Q: What does optB88-vdW//PBE0-D3(BJ) give for the gas-phase reaction Ir(MeCp)(chd) → IrH(chd) + cyclo[C(CH2)CHCHCHCH] (chd: 1,3-cyclohexadiene) (remark: the same calculation in ωB97M-V missed its lab check on main-group barriers; the saddle lies below the separated products; a bond opens before this saddle, over an unknown barrier)?
A: The activation enthalpy at 298 K (one step) is 163.4 kJ mol⁻¹.

Q: What does optB88-vdW//rev-vdW-DF2 give for the *Al(CH<sub>3</sub>CH(CH<sub>2</sub>)CH<sub>3</sub>)2 + *TiBr<sub>4</sub> → *Al(CH<sub>3</sub>CH(CH<sub>2</sub>)CH<sub>3</sub>)2Br + *TiBr<sub>3</sub> step over the Al-terminated γ-TiAl (110) facet (remark: the same calculation in rev-vdW-DF2 missed its lab check; the program warned about an electronic state; close to its periodic image, so may depend on the cell's size; a lower minimum lies just before the saddle)?
A: The E<sub>TS</sub> − E<sub>IS</sub>, with the reactants adsorbed separately as the initial state is 0.21 eV.

Q: What does a collision-limit estimate on CCSD(T)//PBE0-D3(BJ) give for the gas-phase reaction Si(NMe2)3(OtBu) → Si(NMe2)2(OtBu) + NMe2 (remark: not checked against measurements)?
A: The log10(k∞,max/s⁻¹) at 200 °C is -25.4, the log10(k∞,max/s⁻¹) at 300 °C is -17.4 and the log10(k∞,max/s⁻¹) at 400 °C is -11.8.

Task: estimate the r²SCAN result for a Ga atom (bonded to 5 O at 1.87 to 2.03 Å) in a-InGaZnO (In:Ga:Zn = 1:2:1) (defect-free, quenched sample 1) (remark: such values missed their lab check; a learned potential made the glass).
Answer: C_Q(⁷¹Ga) 8.8 MHz and quadrupolar asymmetry 0.56

Task: estimate the HSE06 on r2SCAN geometries result for an O atom (bonded to 2 In, 1 Ga and 1 Zn; to 2 In and 2 Zn without the defect; 2.77 Å from the defect) at interstitial H (charge -1; as a hydroxyl; nearest metals In at 2.7 Å, In at 2.8 Å, In at 2.9 Å, In at 3.0 Å and Zn at 3.1 Å) in a-InGaZnO (In:Ga:Zn = 3:1:1) (remark: such values missed their lab check; a learned potential made the glass; metals trap two of the electrons, and in HSE06 such forms are almost never as stable as charge +1; includes a lasting rearrangement of the glass).
Answer: ¹⁷O quadrupole coupling C_Q (eQV_zz/h) 4.34 MHz

Q: What does ωB97M-V//ωB97X-D3(BJ) give for gas-phase bond cleavage in RuBr<sub>2</sub>(CO)<sub>3</sub>⁻ yielding RuBr(CO)<sub>3</sub> + Br⁻ (remark: not checked against measurements)?
A: The dissociation energy at 0 K is 1.93 eV.

Q: What does HSE06-D3(BJ)//r2SCAN+rVV10 give for the reaction O-H* + Ru(dmbd)(CO)3 → O-Ru(CO)3(dmbd·H)* (Ru(dmbd)(CO)3 = tricarbonyl(2,3-dimethylbutadiene)ruthenium) at a full inhibitor layer of acetic acid (bound by AcOH + OH* → C2H3O2* + H2O; 3.4 per nm²), less one molecule per cell, on a-SiO<sub>2</sub> with a surface OH coverage of 4.1 per nm² (1.45 nm² cell) (remark: not checked against measurements; one patch of a glass that a learned potential made; the slab has a lower form)?
A: The apparent activation energy relative to the separated reactants is 0.67 eV, the activation energy E<sub>a</sub> referenced to the adsorbed state is 1.43 eV and the reaction energy from the separated reactants to the adsorbed products is -0.33 eV.

Task: estimate the ωB97X-D3(BJ) result for the transition state of the gas-phase reaction HfCpCl3 + B(OH)(OSiH3)2 → Hf(OB(OSiH3)2)Cl3 + CpH (singlet path; second reactant: a molecular model of boron's hydroxyl; surface modeled: silica) (remark: another of the model's groups binds in the highest saddle, which may lie too low).
Answer: magnitude of the imaginary vibrational frequency 1369 cm^-1, Hf–O bond length (additional bond between the reactants) 2.33 Å, Mayer bond order of the additional Hf–O bond between the two reactants 0.29, C–H bond length (additional bond between the reactants) 1.76 Å, Mayer bond order of the additional C–H bond between the two reactants 0.17 and net Hirshfeld charge on the first reactant moiety -0.05 e

Task: estimate the DD-RSH-CAM result for a Ru atom occupying a Ge lattice site in quartz-type GeO<sub>2</sub>.
Answer: shortest Ru–O separation, defect charge -3 1.91 Å and ruthenium displacement from the lattice site in the -3 charge state 0.60 Å

Q: What does RPBE on rescaled rev-vdW-DF2 geometries give for W substituting for one Ru atom at a depth of 0.7 Å in Ru(10-10) (remark: the same calculation in rev-vdW-DF2 missed its lab check on pure metals)?
A: The W_Ru defect formation energy with chemical potentials from solid W and solid Ru is -0.41 eV and the segregation energy ΔE<sub>seg</sub> referenced to a like site 4.6 Å beneath the surface (negative values favour this site) is -0.17 eV.

Q: What does r2SCAN ΔSCF on r2SCAN+rVV10 geometries give for a Cl atom (bonded to Al of the surface) of reacted SiMe3Cl (split into C3H9Si (on Al and N) and Cl (on Al)) on bare AlN(10-10) (coverage 1.08 per nm²) (remark: not checked against measurements; other products may be lower)?
A: The Cl 2p3/2 binding energy shift relative to Cl bonded to Si in gas-phase trimethylchlorosilane is -1.84 eV, the initial-state part of the Cl 2p3/2 shift (relative to Cl bonded to Si in gaseous SiMe3Cl) is -0.50 eV and the final-state (screening) part of the Cl 2p3/2 shift (relative to Cl bonded to Si in gaseous SiMe3Cl) is -1.34 eV.

Q: What does r2SCAN+rVV10 give for wurtzite-type Al<sub>0.67</sub>Sc<sub>0.33</sub>N doped with magnesium on 2.08% of the cation sites and oxygen on 2.08% of the anion sites (stress-free, one quasi-random Al31Sc16MgN47O cell)?
A: The theoretical density is 3.382 g/cm³, the effective polar phonon frequency (⊥ c) is 612 cm^-1 and the effective polar optical phonon frequency parallel to the c axis is 486 cm^-1.

Q: What does r2SCAN+rVV10 on r2SCAN geometries give for cleavage on the (10-10) plane of WC (space group P-6m2) (WC-type structure, cut between atomic planes 1.68 Å apart, with C outermost on one side and W on the other) (remark: not checked against measurements)?
A: The ideal work of separation to form two surfaces relaxed with (1×1) periodicity is 8.21 J m⁻², the sum of the unrelaxed surface energies of the two cleavage faces (γ<sub>1</sub> + γ<sub>2</sub>) is 9.38 J m⁻² and the ideal cleavage strength (rigid separation, estimated at the opening where the r2SCAN stress peaks) is 69.6 GPa.

Q: What does HSE06 on r2SCAN+rVV10 geometries give for antipolar orthorhombic (Pbca) Hf0.5Zr0.5O2 with Sc on 6.25% of the cation sites and compensating vacancies on 1.56% of the O sites (clamped to the polar phase's (001) plane at -2% biaxial strain, in its own lowest orientation, one quasi-random Hf15Zr15Sc2O63 cell) (remark: not checked against measurements)?
A: The energy relative to the polar orthorhombic Pca2_1 film is -42.7 meV per formula unit.

Task: estimate the harmonic transition-state theory on r2SCAN+rVV10//rev-vdW-DF2 result for the reaction SiF2N(CH3)2* → N(CH3)2* + SiF2* on Si-terminated PtSi(011) (axes b < a < c) (remark: the same calculation in rev-vdW-DF2 missed its lab check on barriers).
Answer: log10(k<sub>1</sub>/s⁻¹), forward step, T = 200 °C 5.6, log10(k<sub>1</sub>/s⁻¹), forward step, T = 300 °C 6.9, log10(k<sub>1</sub>/s⁻¹), forward step, T = 400 °C 7.9 and log10 of the reverse rate constant in s⁻¹ at 300 °C, per site at unit coverages 7.5

Task: estimate the r2SCAN+rVV10//rev-vdW-DF2 result for Ti(NH<sub>2</sub>)Br adsorbed on the N/Ti-terminated TiN(100) surface (remark: the same calculation in rev-vdW-DF2 missed its lab check).
Answer: formation energy taking Ti(s), HBr(g), NH<sub>3</sub>(g) and H<sub>2</sub>(g) as the reference states -3.26 eV